Calculated properties

Task: estimate the VASP (PBE) result for fluorine on the Si(111) surface strained by +0.6%.
Answer: grafting reaction energy -0.847 eV per site